r²SCAN gives PrBi2O4Cl in P4/mmm a Cl c-axis RMS displacement at 298 K of 0.142 Å and a root-mean-square displacement of chlorine perpendicular to the c axis at 298 K of 0.147 Å.
r²SCAN + SOC predicts that Cd4BeSe5 in I-4 has an undoped thermopower at 900 K with ∇T along a of -570 μV/K and a Seebeck coefficient S_c of the undoped material at 900 K of -588 μV/K.
HSE06 + SOC predicts that holes in Ga2TeSe2 in I41md has a thermoelectric power at 900 K and a carrier density of 1e+18 cm⁻³ of 653 μV/K, a thermoelectric power at 900 K and a carrier density of 1e+19 cm⁻³ of 456 μV/K, a thermoelectric power at 900 K and a carrier density of 1e+20 cm⁻³ of 271 μV/K and a thermoelectric power at 900 K and a carrier density of 1e+21 cm⁻³ of 127 μV/K.
r²SCAN gives TiMo4 in R-3m a maximum phonon energy of 36 meV.